crystal, space group, case, functional, density of states within about 0.2 eV of the Fermi energy [states/eV per atom], E_strain [meV/atom], average in-plane stress (σ_xx + σ_yy)/2 (tensile > 0) [GPa]
Ta3WC4, "C2/m, No. 12", +1.5% biaxial strain in the (001) plane, PBE, 0.360, 9.885, 9.883